Relaxed structures from a DFT study of Si on Al's site in GaAlSb2 (P-4m2)

They can include metastable forms and reference structures, such as a clean host or a free molecule. Learned potentials proposed many of the starting structures, and made any amorphous part.

A periodic cell (Al11Ga12Sb24Si, charge -1), relaxed in DD-RSH-CAM:
48
Lattice="-4.3383 -8.6766 -6.1288 4.3383 -8.6766 6.1288 -8.6766 4.3383 6.1288" pbc="T T T"
Sb -4.029 -6.516 -4.38
Al -6.401 -6.508 -3.193
Sb -2.17 -13.005 -1.553
Sb -2.172 -8.656 -1.575
Sb -6.53 -8.639 -1.579
Sb -6.547 -4.391 -1.561
Sb -2.185 -4.384 -1.576
Ga -0.048 -8.773 0.025
Ga -4.358 -8.656 -0.033
Ga -8.73 -4.355 -0.037
Ga -4.368 -4.35 -0.018
Ga -0.051 -4.256 0.009
Ga -0.062 -17.201 0.08
Ga -0.061 -13.173 0.095
Sb -0.011 -10.933 1.548
Sb -4.338 -10.843 1.505
Sb -8.687 -6.507 1.518
Sb -4.351 -6.511 1.528
Sb -0.014 -6.517 1.46
Sb -8.742 -2.154 1.466
Sb -4.348 -2.182 1.535
Sb -0.008 -2.09 1.535
Al -10.855 -6.495 3.046
Al -2.156 -6.517 3.042
Al 2.127 -6.512 3.046
Al -6.589 -2.157 3.04
Al -2.18 -10.871 3.076
Al -6.513 -10.832 3.053
Al -6.524 -6.504 3.066
Al -2.173 -2.158 3.061
Si -9.439 -2.177 3.997
Sb -6.584 -13 4.589
Sb -6.594 -8.67 4.594
Sb -2.19 -8.683 4.584
Sb 2.157 -8.695 4.575
Sb -6.555 -4.331 4.584
Sb -2.193 -4.344 4.573
Sb -6.552 0.022 4.581
Ga -0.012 -8.69 6.122
Ga -4.395 -8.645 6.083
Ga -4.37 -4.337 6.11
Ga -0.012 -4.345 6.102
Ga -4.361 0.007 6.099
Sb -4.34 -6.506 7.65
Sb 0.009 -6.507 7.646
Sb -4.359 -2.162 7.644
Al -6.511 -6.535 9.181
Al -2.162 -6.488 9.187

A periodic cell (Al11Ga12Sb24Si, charge -3), relaxed in DD-RSH-CAM:
48
Lattice="-4.3383 -8.6766 -6.1288 4.3383 -8.6766 6.1288 -8.6766 4.3383 6.1288" pbc="T T T"
Ga -4.386 -8.572 -5.974
Sb -4.019 -6.532 -4.325
Al -6.395 -6.562 -3.141
Al -2.175 -10.777 -2.978
Sb -2.238 -8.418 -1.788
Sb -6.524 -4.421 -1.551
Sb -2.165 -4.387 -1.645
Sb -2.147 -13.001 -1.523
Sb -6.52 -8.667 -1.49
Ga -4.252 -8.825 -0.054
Ga -0.181 -8.719 -0.094
Ga -8.746 -4.371 -0.072
Ga -8.712 -8.594 -0.016
Ga -4.325 -4.441 0
Ga -0.065 -4.227 -0.001
Ga -0.028 -13.175 0.138
Sb -0.022 -6.496 1.441
Sb -8.708 -2.134 1.382
Sb -0.025 -10.874 1.514
Sb -4.374 -6.625 1.524
Sb -4.38 -10.916 1.611
Sb -8.718 -6.479 1.565
Sb -4.375 -2.243 1.552
Sb -0.013 -2.125 1.616
Al -2.167 -6.496 3.008
Al -6.565 -10.868 3.087
Al -2.166 -10.917 3.08
Al -6.526 -6.486 3.059
Al 2.112 -6.491 3.053
Al -6.626 -2.124 3.058
Al -2.204 -2.149 3.096
Si -9.207 -1.972 3.868
Sb -2.156 -8.678 4.523
Sb -6.644 -13.049 4.586
Sb -6.595 -8.664 4.581
Sb 2.176 -8.676 4.602
Sb -2.193 -4.353 4.594
Sb -6.578 -4.314 4.587
Sb -6.56 0.032 4.583
Ga -4.354 -8.633 6.022
Ga -0.015 -8.746 6.13
Ga 0.001 -4.368 6.14
Ga -4.388 -4.325 6.12
Sb -4.351 -6.513 7.632
Sb -4.377 -2.131 7.635
Sb 0.024 -6.56 7.657
Al -6.517 -6.504 9.177
Al -2.172 -6.507 9.171

A periodic cell (Al11Ga12Sb24Si, charge -2, net moment 1 μB), relaxed in DD-RSH-CAM:
48
Lattice="-4.3383 -8.6766 -6.1288 4.3383 -8.6766 6.1288 -8.6766 4.3383 6.1288" pbc="T T T"
Sb -4.019 -6.529 -4.35
Al -6.395 -6.536 -3.171
Al -2.172 -10.809 -3.036
Sb -2.206 -8.536 -1.684
Sb -6.532 -4.407 -1.561
Sb -2.176 -4.399 -1.613
Sb -2.156 -13.007 -1.541
Sb -6.526 -8.654 -1.538
Ga -8.733 -4.364 -0.06
Ga -0.118 -8.753 -0.033
Ga -4.314 -8.717 -0.032
Ga -4.346 -4.383 -0.006
Ga -0.062 -4.24 0.003
Ga -0.054 -17.225 0.116
Ga -0.045 -13.177 0.122
Sb -0.02 -6.508 1.448
Sb -8.727 -2.142 1.416
Sb -4.356 -10.871 1.55
Sb -0.014 -10.906 1.534
Sb -4.366 -6.553 1.534
Sb -8.702 -6.494 1.536
Sb -4.371 -2.205 1.554
Sb -0.012 -2.107 1.576
Al -2.16 -6.505 3.026
Al 2.119 -6.506 3.047
Al -2.173 -10.894 3.076
Al -6.534 -10.849 3.067
Al -6.531 -6.497 3.065
Al -2.191 -2.155 3.077
Al -6.622 -2.14 3.059
Si -9.304 -2.085 3.923
Sb -6.612 -13.023 4.586
Sb -6.598 -8.668 4.589
Sb -2.173 -8.681 4.552
Sb 2.167 -8.689 4.589
Sb -6.569 -4.326 4.589
Sb -2.193 -4.348 4.585
Sb -6.557 0.031 4.585
Ga -4.375 -8.635 6.05
Ga -0.013 -8.718 6.128
Ga -0.003 -4.354 6.119
Ga -4.378 -4.333 6.117
Ga -4.366 0.039 6.107
Sb -4.346 -6.51 7.643
Sb -4.367 -2.149 7.641
Sb 0.017 -6.531 7.651
Al -6.511 -6.527 9.184
Al -2.166 -6.496 9.178
